Simulation summary

HSE run on NiCO3·5H2O (space group P1) finished: calculated band gap = 5.81 eV
r²SCAN run on MnCr (space group Pm3̄m) finished: calculated band gap = 0.00 eV